Simulation summary

| crystal | symmetry | functional | states at the Fermi level [per eV per atom] |
|---|---|---|---|
| Ca<sub>2</sub>Zn<sub>2</sub>Si<sub>3</sub> | Cmcm, no. 63 | r2SCAN | 0.20 |
| InZr4S8 | R-3m | r²SCAN+rVV10 | 0.30 |
| Sc2Rh5ZnB2 | No. 127 | r2SCAN | 0.45 |
| Sr2Rh5Cu5 | Pmmm | r2SCAN | 0.59 |
| Sc<sub>3</sub>IrAg<sub>2</sub> | Cmmm, no. 65 | r2SCAN | 0.59 |
| Ca<sub>2</sub>Pd<sub>3</sub>Ga<sub>4</sub> | Fmmm, no. 69 | r2SCAN | 0.41 |
| La<sub>4</sub>Zn<sub>3</sub>Si<sub>5</sub> | P-6m2, no. 187 | r2SCAN | 0.50 |
| SrPt<sub>3</sub>Au<sub>9</sub> | C2/m, no. 12 | r2SCAN | 0.32 |
| AuSn<sub>3</sub> | I-42m, no. 121 | r2SCAN | 0.41 |
| Ba<sub>8</sub>W<sub>3</sub>Re<sub>2</sub>O<sub>24</sub> | R-3m, no. 166 | r2SCAN | 0.29 |
| TaNb3C2As2 | P3m1 | r2SCAN | 0.33 |
| LiYbGaF<sub>6</sub> | P-31c, no. 163 | r2SCAN | 0.34 |